Computed values

HfZrO4 (space group Pc), Mg on Hf's site next to a vacancy of O, an ordered alloy / DFT (r2SCAN) (remark: the host may rearrange around Mg_Hf–v_O(+2); a lower state of Mg_Hf–v_O(+2) may be missing) / metastable (2+/1+) double donor level above the valence band 0.31 eV
Zn5TeSe4 (space group R3m) / DFT (r2SCAN) / ΔE_f -0.78 eV atom⁻¹
fcc iridium, single rhodium impurity atom / DFT (r2SCAN) (remark: it replaces Ir) / solution energy relative to the elemental solute -0.09 eV / dissolution energy at saturation 0.02 eV / solute relaxation volume -0.5 Å³ per solute atom / vacancy–solute binding energy at the most strongly binding neighbor site -0.04 eV
Ge5Si11 (space group Cm), In on Ge's site, site 2a at 0.87 0 0.06, in the growth that favours it most / r2SCAN with HSE06 band edges / ΔE_f(q = 0) with the Fermi energy at the VBM 1.39 eV / ΔE_f(q = -1) with the Fermi energy at the VBM 1.52 eV
D019 SnMn3, V_Sn^0, Sn-rich / DFT (r2SCAN) (remark: ends as Mn on Sn's site beside a vacancy of Mn) / formation energy 1.75 eV
baddeleyite-type hafnium(IV) oxide, Ta_Hf–S_O pair / hybrid DFT (HSE06) (remark: some electrons of S_O–Ta_Hf(-2) may be the host's own; a level of S_O–Ta_Hf may be missing; shallow levels aren't counted) / lowest stable net charge -2 e
BiAlO3 (space group R3m), (11-20) surface, ending in O over BiAlO, from the bulk band edges / DFT (r2SCAN) / VBM depth below vacuum 6.35 eV
La(H2PO2)3·H2O (space group P-1), (1-10) surface, ending in H over H2O, PO, 2 H, O, PO, H, LaP and 2 O / r2SCAN+rVV10 / tensile surface stress τ averaged over in-plane directions 0.2 N/m
ZnBeTe2 (space group Pmn21), Te on Zn's site / hybrid DFT (HSE06) (remark: further charges may be stable) / (2+/1+) double donor level above the valence band 0.05 eV / (2+/1+) double donor level below the conduction band 2.52 eV / (1+/0) donor level above the valence band 0.32 eV / (1+/0) donor level below the conduction band 2.25 eV / (0/2-) transition level above the valence band 1.37 eV / (0/2-) transition level below the conduction band 1.20 eV
barium orthovanadate (space group No. 166), Si_V / r2SCAN with HSE06 band edges / number of unpaired spins in charge state +1 0.00 / number of unpaired spins in charge state 0 1 / number of unpaired spins in charge state -1 0.00
zinc-blende Si0.5Ge0.5, V_Si–P_Si pair, modeled as an ordered alloy / hybrid DFT (HSE06) (remark: P_Si–v_Si can rearrange into a lower defect; P_Si(+1) can rearrange into a lower defect) / association energy for (P_Si–V_Si)^0 from P_Si^1+ + V_Si^1- (energy cost of separating the pair) 0.44 eV
BaCaGa3 (space group Cmcm) / r2SCAN+rVV10 / average volume per atom 27.7 Å3/atom
CuAu-type In0.5Ga0.5As, V_As–S_As pair, modeled as an ordered alloy / DFT (r2SCAN) / (2+/0) transition level above the valence band 0.36 eV
Al4SiO8 (space group C2/m), (010) surface, ending in Al4SiO8 over Al4SiO8, from the bulk band edges / hybrid DFT (HSE06) / E_vac − E_CBM 0.83 eV
fluoborite (Mg3BO3F3), Pm_Mg, in the growth limit that most favours this defect / r2SCAN with HSE06 band edges (remark: further charges may be stable) / ΔE_f(q = +1) with the Fermi energy at the VBM -2.87 eV
(1 1 0)-oriented Ru3TaSc2 surface (space group No. 65), half a plane of Ru termination above Sc, Ru and Ta / DFT (r2SCAN) / tensile surface stress τ averaged over in-plane directions 1.9 N/m
(1 0 1)-oriented Sn2SrSe3 surface (space group No. 71), SnSe termination above SrSe / r2SCAN+rVV10 / tensile surface stress τ averaged over in-plane directions 0.0 N/m
(1 0 0)-oriented MgBi2S4 surface (space group No. 12), Bi termination above S, from the bulk band edges / DFT (r2SCAN) / VBM depth below vacuum 4.40 eV
hexagonal lanthanum sesquioxide (space group No. 164), Ge_La–F_O pair / DFT (r2SCAN) / metastable (2+/1+) double donor level above the valence band 3.11 eV / metastable (1+/0) donor level above the valence band 2.08 eV / metastable (0/1-) acceptor level above the valence band 4.01 eV / metastable (3-/4-) transition level above the valence band 3.50 eV
BiSr4I5 (space group No. 12), V_Bi / r2SCAN+rVV10 with HSE06 band edges (remark: further charges may be stable) / zero-phonon line energy E_ZPL for capture of an electron by the defect with charge +2 1.66 eV / relaxation energy E_rel (electron capture, initial charge +2) 0.45 eV / ⟨ħω⟩ (e⁻ capture, initial q = +2) 11 meV / lower bound on the electron–phonon coupling strength (Huang–Rhys S) for electron capture at defect charge +2 40.2 / classical ΔE_b for nonradiative electron capture at charge +2 0.81 eV / vertical emission energy for radiative electron capture by the +2 state 1.21 eV
(0 1 0)-oriented Zn4CdTe4Se surface (space group No. 44), Te termination above Zn and CdSe, from the bulk band edges / hybrid DFT (HSE06) / E_vac − E_CBM 3.68 eV
Ti3Te4 (space group No. 12), single platinum impurity atom / r2SCAN+rVV10 (remark: it replaces Te) / dissolution energy at saturation 1.65 eV / solute relaxation volume -11.2 Å³ per solute atom
Al2Ru3Si3 (space group No. 2), Si_i / r2SCAN with HSE06 band edges (remark: further charges may be stable) / (2+/0) transition level above the valence band 0.49 eV / (2+/0) transition level below the conduction band 0.11 eV
wurtzite gallium mononitride (space group No. 186), V_Ga–As_N pair / hybrid DFT (HSE06) (remark: As_N–v_Ga can rearrange into a lower defect; shallow levels aren't counted) / lowest stable net charge -3 e